{"compound": "CdSiO3", "space_group": "P21/c", "system": "+2% uniaxial strain along [010], other dimensions held", "method": "HSEsol", "conduction-band effective mass [m₀]": 0.38}
{"compound": "hexagonal Y2O3", "space_group": "P-3m1", "system": "-3.6% uniaxial strain along [1-100], other dimensions held", "method": "PBEsol", "conduction-band effective mass [m₀]": 0.78}
{"compound": "Ca3Sc3Sn2TaO14", "space_group": "P321", "method": "r2SCAN", "conduction-band effective mass [m₀]": 0.58}
{"compound": "ScHSSe", "space_group": "Cmc2_1", "system": "+3% biaxial strain in the (010) plane, other dimensions held", "method": "LDA", "conduction-band effective mass [m₀]": 1.22}